Q: What does PBE+D3(BJ) give for CdCuO$_{2}$ (space group P4/mmm)?
A: The mass density is 7.406 g/cm^3, the mean NN distance is 2.070 Å, the a-axis length is 3.863 Å, the lattice parameter c is 3.124 Å and the ⟨d⟩ from the Cu site to its 4 NNs is 1.932 Å.